First-principles data

compound & symmetry & method & lowest optical phonon at the zone centre (negative if imaginary) [cm⁻¹] \\
\hline
Ga5AsSb4 & I-4 & PBEsol & 67.74 \\
tetragonal Ni3Pt4Mo & No. 139 & EAM (force field) & 77.85 \\